Crystal & System & Method & Shortest Ga-In interatomic distance in the supercell during the trajectory [angstrom] & Closest approach between any two indium atoms in the cell [angstrom] \\
\hline
InGaAs2 & arsenic recoil atom, CuAu-ordered zinc blende structure, bonded to 2 Ga and 2 In, 144-atom cell at 0 K, kicked about 3° off [-1-1-1], 2° from pointing at a bonded neighbour, on a line that passes 0.1 Å from the In atom 2.6 Å ahead, one trajectory after a recoil of 11.9 eV & r2SCAN molecular dynamics & 2.69 & 2.70 \\